Calculated properties

Compound, System, Functional, Remark, Result
amorphous SiBCN with 8% H (modelled as Si28B24N54C8H10), "reaction B-N + H2 → B-H + H-N of one molecule with one B-N bond, at one 1.44 Å bond picked for a low product, with the attacked B bonded to 2 N and 1 C, and the leaving N to 1 H and 2 B at angles of 104° and 114° to the bond", PBE0-D3(BJ) on r2SCAN+rVV10 geometries, "barely checked against measurements; the glass is a bond-switching model; this glass's gap and easiest reactions may be those of defects; probably about 0.2 eV too low, to judge by coupled cluster on molecules; a higher saddle may lie on the way", transition state energy ETS (referenced to the free gas and pristine glass) 1.36 eV; ETS − E(lowest state of the molecule beside the bond) 1.36 eV
clean (100) surface of TiN, "reaction [C2H3O2]* + Mo(cht)(CO)3 → [C2H3O2]Mo(cht)(CO)2* + CO (Mo(cht)(CO)3 = tricarbonyl(cycloheptatriene)molybdenum) at a full inhibitor layer of acetic acid (bound by AcOH → C2H3O2* + ½ H2; 5.6 per nm²), less one molecule per cell,, 1.78 nm² supercell", rev-vdW-DF2//r2SCAN+rVV10, not checked against measurements; a spectator ligand has slipped on or left its metal; an unconfirmed saddle, transition-state energy relative to the separated reactants 1.73 eV; energy barrier with respect to the adsorbed state 2.59 eV
bare Co(0001), "reaction HfCl4 → HfCl3* + Cl* at a full inhibitor layer of aniline (bound by aniline → C6H6N* + ½ H2; 2.0 per nm²), less one molecule per cell,, 1.47 nm² cell", r2SCAN+rVV10, not checked against measurements; an unconfirmed saddle, "transition-state energy relative to the separated reactants -2.42 eV; energy barrier with respect to the adsorbed state 0.11 eV; ΔE‡ shift of the TS level by the inhibitor (inhibited − uninhibited, best site on each) -0.35 eV"
amorphous Al₂O₃ surface bearing 7.2 OH groups per nm², "reaction O-H* + Mo(MeCp)(CO)2(NO) → O-Mo(CO)2(NO)* + MeCpH (Mo(MeCp)(CO)2(NO) = dicarbonyl(methylcyclopentadienyl)(nitrosyl)molybdenum) at a full inhibitor layer of bis(dimethylamino)dimethylsilane (bound by SiMe2(NMe2)2 + H* → SiC4H12N* + C2H7N; 1.8 per nm²), 1.11 nm² supercell", HSE06-D3(BJ)//r2SCAN+rVV10, not checked against measurements; an unconfirmed saddle; one patch of a glass that a learned potential made; the slab has a lower form, "transition-state energy relative to the separated reactants 1.72 eV; energy barrier with respect to the adsorbed state 2.39 eV; ΔE‡ shift of the TS level by the inhibitor (inhibited − uninhibited, best site on each) 1.52 eV"
amorphous SiO2 with 4.1 OH per nm², "reaction O-H* + Hf(NMe2)4 → O-Hf(NMe2)3* + HNMe2 (Hf(NMe2)4 = tetrakis(dimethylamido)hafnium) at a full inhibitor layer of benzotriazole (bound by benzotriazole + OH* → C6H4N3* + H2O; 2.1 per nm²), less one molecule per cell,, 1.45 nm² cell", r2SCAN+rVV10, not checked against measurements; one patch of a glass that a learned potential made; the reference layer relaxed to a lower form; the slab has a lower form, "transition-state energy relative to the separated reactants -0.58 eV; energy barrier with respect to the adsorbed state 0.37 eV; reaction energy to the adsorbed products, relative to the separated reactants -2.37 eV; reaction energy between isolated reactants and isolated products -1.50 eV"
amorphous HfO₂ surface bearing 6.7 OH groups per nm², "reaction [C6H5N]H* + Hf(NEtMe)4 → [C6H5N]Hf(NEtMe)3* + HNEtMe (Hf(NEtMe)4 = tetrakis(ethylmethylamido)hafnium) at a full inhibitor layer of aniline (bound by aniline + OH* → C6H6N* + H2O; 4.2 per nm²), less one molecule per cell,, 1.19 nm² supercell", optB88-vdW//r2SCAN+rVV10, not checked against measurements; one patch of a glass that a learned potential made, "transition-state energy relative to the separated reactants -0.28 eV; reaction energy to the adsorbed products, relative to the separated reactants -0.30 eV; reaction energy between isolated reactants and isolated products -0.05 eV"
OSG (SiCOH) with one methyl group per Si atom (modeled as Si₂₂C₂₂O₃₃H₆₆), "reaction Si-O + HCl → Si-Cl + H-O of one molecule with one Si-O bond, average of 3 typical bonds", r2SCAN+rVV10, "barely checked against measurements; the glass is a bond-switching model; probably about 0.2 eV too low, to judge by coupled cluster on molecules", transition state energy ETS (referenced to the free gas and pristine glass) 1.25 eV; ETS − E(lowest state of the molecule beside the bond) 1.60 eV
bare Cu(111), "reaction Ru(dmbd)(CO)3 → Ru(dmbd)(CO)2* + CO* (Ru(dmbd)(CO)3 = tricarbonyl(2,3-dimethylbutadiene)ruthenium) at a full inhibitor layer of pyridine (bound by pyridine → C5H4N* + ½ H2; 4.7 per nm²), 1.48 nm² cell", rev-vdW-DF2//r2SCAN+rVV10, "not checked against measurements; from a constrained structure, not a true saddle", transition-state energy relative to the separated reactants 3.05 eV; energy barrier with respect to the adsorbed state 3.50 eV
bare (0001) face of ruthenium, "reaction HfCl4 → HfCl3* + Cl* at a full inhibitor layer of acetylacetone (enol) (bound by Hacac → C5H7O2* + ½ H2; 2.5 per nm²), less one molecule per cell,, 1.57 nm² supercell", rev-vdW-DF2//r2SCAN+rVV10, not checked against measurements, "transition-state energy relative to the separated reactants -1.40 eV; ΔE‡ shift of the TS level by the inhibitor (inhibited − uninhibited, best site on each) 0.92 eV; reaction energy to the adsorbed products, relative to the separated reactants -2.01 eV"
Cu2O(100) with 5.6 bridging OH per nm² (a model of copper's native oxide), "reaction HfCpCl3 → Hf(C5H5)Cl2* + Cl* (with one of the surface's OH pulled off it and onto the Hf, so that the unit has no bond to the surface; HfCpCl3 = trichloro(cyclopentadienyl)hafnium), 1.43 nm² cell", rev-vdW-DF2//r2SCAN+rVV10, "r2SCAN+rVV10 missed its lab check on barriers; an approximate top, which may be no true saddle", transition-state energy relative to the separated reactants -1.01 eV
InGaZnO₄ in non-crystalline form, "reaction Ga-O + H2 → Ga-H + H-O of one molecule with one Ga-O bond, single site chosen for a low-energy product: bond length 1.84 Å, Ga under attack bound to 4 O, departing O bound to 2 Ga and 1 Zn with angles of 89° and 96° to that bond", r2SCAN+rVV10, "barely checked against measurements; a learned potential made the glass; probably about 0.2 eV too low, to judge by coupled cluster on molecules; the search is unsure in glasses with a metal; reducing the cations instead may be far more favourable; leaves out any barrier to the bond's final parting", transition state energy ETS (referenced to the free gas and pristine glass) 1.58 eV; ETS − E(lowest state of the molecule beside the bond) 0.67 eV
amorphous HfSiO4, "reaction Si-O + H2O → Si-OH + H-O of one molecule with one Si-O bond, at one 1.62 Å bond picked as typical, with the attacked Si bonded to 4 O, and the leaving O to 2 Si at an angle of 133° to the bond", r2SCAN+rVV10, "barely checked against measurements; a learned potential made the glass; probably about 0.2 eV too low, to judge by coupled cluster on molecules; the search is unsure in glasses with a metal", transition state energy ETS (referenced to the free gas and pristine glass) 1.33 eV; ETS − E(lowest state of the molecule beside the bond) 1.79 eV